Calculated properties

## YIrSn in Pnma
r²SCAN results
Re εr at 633 nm wavelength: 2.5
imaginary part of the dielectric function at 633 nm: 11

## ScPd2ZnGa2 in P-3m1
r²SCAN results
Re εr at 633 nm wavelength: -11
imaginary part of the dielectric function at 633 nm: 12